Computed values

CaNiGa6 (space group P4/mmm, No. 123), point defect Al_Ga (9-fold site), 1 out of 24
functional: PET-MAD-S 1.6 (machine-learned potential)
substitution energy E_sub: -0.13 eV

Ca2PdZn4Si3 (space group P-4m2), Au substituting for Zn (site 3 of 3), 1 in 12
functional: MS-B86bl
remark: doubtful: it includes the strain energy of another functional's geometry
substitution energy E_sub: -0.53 eV

AuInSn (space group P42/mmc, No. 131), point defect Mg_Sn, 1 out of 8
functional: PET-OMat-S (machine-learned potential)
substitution energy E_sub: -0.77 eV

K2PtTe2 (space group C2/m, No. 12), point defect P_Te, 1 out of 14
functional: PET-OMat-S (machine-learned potential)
substitution energy E_sub: 0.99 eV

Ti2TaRu4Al (space group R3m, No. 160), point defect Sc_Ta, 1 out of 4
functional: HSE06
substitution energy E_sub: 0.49 eV

ordered Ga0.75Al0.25As (space group P21, No. 4), point defect Zn_Ga (site 3 of 3), 1 out of 12
functional: HSE06
substitution energy E_sub: 0.63 eV

CrRuIr6 (space group P4/mmm, No. 123), point defect Ag_Ir (site 1 of 2), 1 out of 24
functional: r²SCAN-L
remark: doubtful: it includes the strain energy of another functional's geometry
substitution energy E_sub: 1.66 eV

Y4CuSeS2 (space group P2/m), Cl substituting for Se, 1 in 4
functional: PBEsol
substitution energy E_sub: 0.62 eV

In4N2PAs (space group P3m1, No. 156), point defect Ge_P, 1 out of 4
functional: r²SCAN+SOC
remark: doubtful: it includes the strain energy of another functional's geometry
substitution energy E_sub: 1.48 eV

Ra2CdBi2 (space group C2/c, No. 15), point defect Li_Cd, 1 out of 6
functional: PET-MAD-S 1.6 (machine-learned potential)
substitution energy E_sub: -0.60 eV

ZnIn2SnO6 (space group R3, No. 146), point defect Bi_Sn, 1 out of 7
functional: PBEsol
substitution energy E_sub: 2.54 eV

IrAg2Zn8 (space group Immm), Pt substituting for Ag, 1 in 8
functional: PET-OMAD-S (machine-learned potential)
substitution energy E_sub: -1.35 eV

HfZr2Ti3N6 (space group P2/m, No. 10), point defect B_N (next to 4 Ti and 2 Zr), 1 out of 12
functional: r2SCAN
substitution energy E_sub: 2.13 eV

chalcopyrite CdGeAs2 (space group I-42d), Mo substituting for Cd, 1 in 8
functional: PET-MAD-S 1.6 (machine-learned potential)
substitution energy E_sub: 2.38 eV

PuZn2 (space group Fd-3m, No. 227), point defect W_Pu, 1 out of 8
functional: MS-B86bl
remark: doubtful: it includes the strain energy of another functional's geometry
substitution energy E_sub: 2.69 eV

rock-salt CdS (space group Fm-3m), Sr substituting for Cd, 1 in 16
functional: MACE-MPA-0 (machine-learned potential)
substitution energy E_sub: -3.13 eV

Sn2Te2Se, P substituting for Se in a sheet, 1 in 7
functional: HSE06
remark: doubtful
substitution energy E_sub: 0.71 eV

CdAs4 (space group P21/c, No. 14), point defect Ge_As (4-fold site), 1 out of 24
functional: PET-OMat-S (machine-learned potential)
substitution energy E_sub: 0.26 eV

Pd6AgSb (space group P4/mmm, No. 123), point defect Li_Ag, 1 out of 4
functional: PBEsol
substitution energy E_sub: -0.82 eV

Au5In9Sn (space group Cm, No. 8), point defect Zn_Au (site 1 of 5), 1 out of 15
functional: r2SCAN
substitution energy E_sub: 0.89 eV

MgCo2P2 (space group I4/mmm, No. 139), point defect Fe_Co, 1 out of 10
functional: HSE06
substitution energy E_sub: 0.50 eV

CaNi4Ga8 (space group C2/m), Ge substituting for Ga (site 3 of 4), 1 in 16
functional: LDA
remark: doubtful: it includes the strain energy of another functional's geometry
substitution energy E_sub: 0.56 eV

CdI2-type SiS2, point defect Zn_Si, 1 out of 9
functional: LDA
remark: doubtful: it includes the strain energy of another functional's geometry
substitution energy E_sub: 2.08 eV

InTeS (space group Cmcm, No. 63), point defect Bi_Te, 1 out of 12
functional: BEEF-vdW
remark: doubtful: it includes the strain energy of another functional's geometry
substitution energy E_sub: 0.31 eV

Hf3Ge2 (space group P4/mbm), Na substituting for Hf (4-fold site), 1 in 18
functional: r2SCAN
substitution energy E_sub: 2.21 eV

Y2Pd4GaSn3 (space group C222, No. 21), point defect Cu_Pd (site 2 of 3), 1 out of 12
functional: r2SCAN
substitution energy E_sub: 0.84 eV

MnTe (space group I-4m2), Bi substituting for Te, 1 in 16
functional: PET-OMat-S (machine-learned potential)
remark: doubtful
substitution energy E_sub: 1.48 eV

Co5Pt7 (space group Cm, No. 8), point defect Fe_Co (site 4 of 5), 1 out of 15
functional: r2SCAN
substitution energy E_sub: -0.29 eV

Rb2Pt3Se4 (space group Fmmm), Ba substituting for Rb, 1 in 8
functional: AM05
remark: doubtful: it includes the strain energy of another functional's geometry
substitution energy E_sub: -0.51 eV

CaAg2In5 (space group Immm, No. 71), point defect Zn_Ag, 1 out of 6
functional: PET-MAD-S 1.6 (machine-learned potential)
substitution energy E_sub: 0.12 eV

TlSe-type In0.5Ga0.5Te (space group I4/mcm, No. 140), point defect Cd_Ga, 1 out of 8
functional: r2SCAN
substitution energy E_sub: 0.19 eV

Pd2CuSn (space group P4/mmm, No. 123), point defect As_Sn, 1 out of 8
functional: SOGGA
remark: doubtful: it includes the strain energy of another functional's geometry
substitution energy E_sub: 1.08 eV